DFT (PBEsol) predicts that ZrO2 (Pnma) (at a pressure of 1.5 GPa) has an a of 6.470 angstrom, a lattice parameter b of 3.995 angstrom, a c lattice constant of 9.618 angstrom, a crystallographic density D_x of 3.292 g/cm^3, a nearest-neighbor distance averaged over all atoms of 1.984 angstrom and a shortest O–neighbor distance in the first coordination shell of 1.942 angstrom. When ZrO2 (α, P21/c) at ambient pressure is measured, the density is 5.68 g/cm³. r2SCAN meta-GGA predicts that Y3Co2Sn3 (C2/m) (-1.5% biaxial strain in the (001) plane) has a DOS near E_F (about ±0.2 eV) of 0.604 states/eV per atom, a strain energy E_s of 5.750 meV/atom and a half-trace of the in-plane stress tensor (compression negative) of -2.736 GPa. DFT (PBEsol) predicts that Ti6TeS (Pm) has a volume per atom of 16.3 Å^3/atom. r2SCAN+rVV10 gives KCNS (Pbcm) (remark: doubtful: it includes the strain energy of another functional's geometry) a ΔE_f of -0.60 eV atom⁻¹. In the lab, it shows a formation enthalpy of -200.2 kJ/mol (298 K). PET-OMat-S (machine-learned potential) predicts that In2GaYN4 (Amm2) has a VRH shear modulus G of 47.91 GPa, a Hill Young's modulus E_H of 126.5 GPa, a Poisson's ratio (Hill) of 0.320, an aggregate compressional wave velocity V_P of 5.534 km s⁻¹, an aggregate shear-wave velocity V_S of 2.848 km s⁻¹ and a θ_D from elastic constants of 379.9 K. TM predicts that Mg6RuS6O2 (I4/mmm) has a max. atomic spin moment m_s of 1.465 μ_B. HSE06 hybrid DFT predicts that Cu2ZnGeTe4 (Ama2) has a calculated band gap of 0.00 eV. r2SCAN meta-GGA gives BaCuSb (P63/mmc) a ΔE_f of -0.84 eV atom⁻¹.